DFT results

## C12H10Br3N2Sb in P-1
r2SCAN+rVV10 results
formation enthalpy: -0.09 eV/atom

## NbW3Be8 intermetallic in P3m1, no. 156
r²SCAN results
EFG V_zz (Nb): -1.33 ×10²¹ V/m²
EFG asymmetry parameter η at the Nb site: 0.00
unsigned quadrupole coupling constant (QCC) of Nb: 10.3 MHz
highest NQR transition frequency for Nb: 1.71 MHz

## RaGdSi4N7 in P63mc, no. 186
r²SCAN results
mean atoms-in-molecules (AIM) charge on Ra: 1.51 e
mean atoms-in-molecules (AIM) charge on Gd: 2.08 e
mean atoms-in-molecules (AIM) charge on Si: 3.12 e
mean atoms-in-molecules (AIM) charge on N: -2.29 e

## Sr(IO3)2 (strontium iodate) in P-1, no. 2
HSE06 results
calculated E_g^dir: 5.11 eV
calculated energy gap including spin-orbit interaction: 4.95 eV
calculated minimum direct band gap with spin-orbit coupling: 5.05 eV

## Ba2AgAu6Sn intermetallic in C2/m, no. 12
r²SCAN results
unscreened Drude plasma energy: 3.08 eV
minimum Drude plasma frequency over polarization directions: 2.08 eV
plasmonic FOM (−Re ε/Im ε) at 633 nm: 0.55
opaque-surface solar absorptance α_sol: 38 %
light transmittance τ_v of a 10 nm layer: 33 %
width of the hyperbolic region: 0.00 eV

## strontium calcium germanide (Sr2CaGe2) in P4/mbm, no. 127
r²SCAN results
mean Bader basin volume V_Bader of Sr: 21.9 Å^3
mean Bader basin volume V_Bader of Ca: 20.1 Å^3
mean Bader basin volume V_Bader of Ge: 41.5 Å^3

## Tl3Sc2SbS6 in C2/m, no. 12
r²SCAN results
second-order elastic constant C46: 12.0 GPa

## Ta2N in P-31m
r²SCAN results
ρ × λ (worst axis): 24.1 ×10⁻¹⁶ Ω m²